DFT-HSE06 run on HfSc2MgCa2O8 (P21/c) finished: computed band gap E_g = 5.36 eV
r2SCAN+rVV10 run on TiPtCa2O6 (P21/c) finished: net magnetization = 0.00 μ_B/atom